- rhombohedral AlAu2Ca (R-3m, #166), Zr replacing Ca, 1 in 8: SG4 (remark: doubtful: it includes the strain energy of another functional's geometry) energy of substitution 0.77 eV
- In6NPAs4 (C2), Fe substituting for In (site 3 of 3), 1 in 24: r²SCAN energy of substitution 1.13 eV
- NbIr (Pmma), Ta substituting for Nb (site 1 of 2), 1 in 12: r2SCAN+SOC energy of substitution -0.14 eV
- orthorhombic Ga2AuPtLa (Cmme, #67), Ir replacing Pt, 1 in 6: PBEsol energy of substitution 0.88 eV
- Ni6In2SnSb (P2), Al substituting for In (site 2 of 2), 1 in 6: PBEsol energy of substitution -0.40 eV
- hexagonal FeBa3N3 (P63/m, #176), Cl replacing N, 1 in 12: TM (remark: doubtful: it includes the strain energy of another functional's geometry) energy of substitution -0.80 eV
- alpha-GeTe, Ti replacing Ge, 1 in 16: r²SCAN energy of substitution -0.88 eV
- cubic RhZrMg2 (F-43m, #216), Sn replacing Mg (next to 4 Mg and 4 Zr), 1 in 16: HSE06 energy of substitution -1.12 eV
- rhombohedral NbZr3Hf3N8 (R-3m, #166), W replacing Zr, 1 in 6: SevenNet-0 (machine-learned potential) (remark: doubtful) energy of substitution 3.62 eV
- orthorhombic CuScCaS3 (Cmcm, #63), Sr replacing Sc, 1 in 6: PET-MAD-S 1.6 (machine-learned potential) energy of substitution 1.26 eV
- tetragonal Fe4YAs2 (P42/mnm, #136), Si replacing As, 1 in 8: PET-OMat-S (machine-learned potential) energy of substitution -0.11 eV
- Nb3Mn7FeIn (P3m1), Sc substituting for Nb (next to 3 In, 12 Mn and 1 Nb), 1 in 9: HSE06 (remark: doubtful: the cells may differ in a second way, such as a distortion that only some of them made, so their differences needn't come from the stated change) energy of substitution -0.18 eV
- hexagonal InCu (P63/mmc, #194), Sn replacing In, 1 in 12: PBEsol energy of substitution -0.01 eV
- rock salt InAs, Ir replacing In, 1 in 16: r2SCAN-L (remark: doubtful: it includes the strain energy of another functional's geometry) energy of substitution -0.13 eV
- tetragonal Fe2VNb (P4/mmm, #123), Ti replacing vanadium, 1 in 8: PBEsol (remark: doubtful: it relaxed to a cell whose proportions differ from the given one's by over 8%) energy of substitution -0.12 eV
- trigonal V7Ti5 (P-3m1, #164), Zr replacing Ti (next to 6 V), 1 in 15: r²SCAN energy of substitution 0.10 eV
- orthorhombic Al3Co6NbTi2 (Pmm2, #25), Ta replacing Ti (next to 4 Al and 8 Co), 1 in 8: PBEsol energy of substitution 0.94 eV
- monoclinic Mo3NbS3Se5 (Cm, #8), Br replacing Se (site 3 of 5), 1 in 10: r2SCAN+D3(BJ) energy of substitution 0.56 eV
- orthorhombic Al3Cu2NiScY2 (Amm2, #38), Cd replacing Cu, 1 in 8: HSE06 energy of substitution 0.28 eV
- cubic La3CSb (Pm-3m, #221), Y replacing La, 1 in 24: PET-OMat-S (machine-learned potential) energy of substitution -0.01 eV
- rhombohedral Sn2Co3Ti2 (R3m, #160), Fe replacing Co (site 2 of 3), 1 in 12: LDA (remark: doubtful: it includes the strain energy of another functional's geometry) energy of substitution 0.25 eV
- tetragonal Co2CaSiP (I4mm, #107), Rh replacing Co, 1 in 10: PBEsol energy of substitution -0.41 eV
- rhombohedral Sr3B2O6 (R-3c, #167), Ga replacing B, 1 in 8: PBEsol energy of substitution 3.26 eV
- CsCl-type RuTi, Cd replacing Ti, 1 in 16: PBEsol energy of substitution 2.17 eV
- Fe4Al3B2 (P4/mmm), Si substituting for Al (next to 2 Al, 4 B and 8 Fe), 1 in 12: OFR2 (remark: doubtful: it includes the strain energy of another functional's geometry) energy of substitution 0.23 eV
- monoclinic ZrS3 (P21/m, #11), Ni replacing Zr, 1 in 8: r2SCAN+rVV10 energy of substitution 6.17 eV
- monoclinic GaCoZr2 (P21/m, #11), Nb replacing Zr (16-fold site), 1 in 16: rMS-RPBEl (remark: doubtful: it includes the strain energy of another functional's geometry) energy of substitution 0.62 eV
- tetragonal Nb5As4 (I4/m, #87), vanadium replacing Nb (12-fold site), 1 in 15: MACE-MPA-0 (machine-learned potential) energy of substitution 0.40 eV
- orthorhombic HgMg2S3 (Fdd2, #43), Sb replacing Hg, 1 in 4: PBEsol energy of substitution 1.58 eV
- orthorhombic Al3Ag4Co (Pmm2, #25), Pd replacing Co, 1 in 4: WC (remark: doubtful: it includes the strain energy of another functional's geometry) energy of substitution -1.31 eV
- Y2Rh3Ge (R-3m), La substituting for Y, 1 in 8: WC (remark: doubtful: it includes the strain energy of another functional's geometry) energy of substitution 0.31 eV
- tungstenite (WS2) (P63/mmc, #194), Pb replacing W, 1 in 8: HSE06+D3(BJ) (remark: doubtful: it includes the strain energy of another functional's geometry) energy of substitution 7.63 eV